{"compound": "AgAlF5", "space_group": "Immm, #71", "method": "DFT (r2SCAN)", "Weiss temperature [K]": -27}
{"compound": "CoMnBr4", "space_group": "C2/m", "method": "r2SCAN+U+rVV10", "Weiss temperature [K]": 1.3}
{"compound": "BaO3V", "space_group": "Pm-3m, #221", "method": "DFT (r2SCAN)", "Weiss temperature [K]": 646}
{"compound": "Na2AgCeCl8", "space_group": "P-1", "method": "r2SCAN+rVV10", "Weiss temperature [K]": -24}